Simulation summary

methylated amorphous SiO2 (a model of SiOCH), with 2.8 Si-CH3 and 1.4 OH per nm², reaction O-H* + HBpin → O-B(pin)* + H2 (HBpin = pinacolborane), 1.45 nm² cell, gas at 10 Pa / transition-state theory on ωB97M-V//r2SCAN+rVV10 (remark: r2SCAN+rVV10 missed its lab check on sticking probabilities; one patch of a glass that a learned potential made; the slab may have a lower form) / k_B T² d ln k/dT for the reaction from the adsorbed state at 250 °C 1.73 eV / decadic logarithm of the rate coefficient in s⁻¹ for reaction out of the adsorbed state at 250 °C -4.3 / log10 of the reverse rate constant in s⁻¹ at 250 °C -13.1 / lg of the reactive collision probability at the surface at 250 °C -14.7